bare W(110) versus amorphous Si3N4 with 4.3 NH2 and 4.3 NH per nm², initial uptake of tetrakis(dimethylamido)hafnium after the inhibitor isopropanol (100 Pa; a layer with a one-molecule gap in each cell wherever it stays), precursor pressure at the surface 10 Pa / transition-state theory on rev-vdW-DF2//r²SCAN+rVV10 (no better than guessing on published processes) (remark: this method missed its lab check on sticking probabilities; first steps on ideal surfaces, not a film's selectivity; one patch of a glass that a learned potential made; the slab has a lower form; this approach missed its lab check on selectivity; uptake on Si3N4 is rough; uptake on W(110) is rough) / log10 of the uptake selectivity for W(110) over Si3N4 (ratio of rates) at 150 °C: -11.2 / log10 of the uptake selectivity for W(110) over Si3N4 (ratio of rates) at 250 °C: -9.1 / log10 of the uptake selectivity for W(110) over Si3N4 (ratio of rates) at 350 °C: -7.6